PBEsol on HSE06 geometries gives a Si dangling bond (backed by two Si and one O) (charge +1; 1.0 Å into the Si from the interface; nearest its centre are Si at 0.0 Å, O at 1.6 Å and Si at 2.3 Å) in a stack of SiO2 on Si(001) under 1.5% biaxial compression (remark: atoms' shifts narrowly missed their lab check; one small model of the interface) a defect-induced ΔE_B(O 1s) (initial state, averaged over 2 atoms 4.0 Å from the defect center) of 0.32 eV and an initial-state contribution to the defect-induced Si 2p binding-energy shift of an atom 4.1 Å from the defect's center of 0.28 eV. PBEsol on r2SCAN geometries predicts that an N vacancy (in the electrode's outer plane; nearest its centre are O at 0.1 Å, Ti at 2.2 Å and Ti at 2.2 Å) in a stack of amorphous HfO2 between TiN(001) electrodes with 5.2 more O per nm² (remark: atoms' shifts narrowly missed their lab check; one small model of the interface; the stack has a lower, rebuilt form; atoms move off their sites) has an initial-state contribution to the defect-induced O 1s binding-energy shift of an atom 0.1 Å from the defect's center of 1.23 eV, an initial-state Ti 2p binding-energy shift caused by the defect (one atom 2.2 Å from the defect's centre, the 4th highest in value of 4 sorts there) of -0.15 eV, a defect-induced ΔE_B(Ti 2p) (initial state, one atom 2.2 Å from the defect center, 3rd highest of 4 distinct values there) of 0.00 eV, an initial-state Ti 2p BE shift due to the defect for the atom with the 2nd highest of 4 distinct values 2.2 Å from its center of 0.14 eV, an initial-state Ti 2p core-level shift (CLS) in binding energy due to the defect for a single atom at 2.2 Å from its centre (highest in value of 4 inequivalent sites there) of 0.43 eV and an initial-state contribution to the defect-induced Ti 2p binding-energy shift of an atom 2.3 Å from the defect's center of 0.14 eV.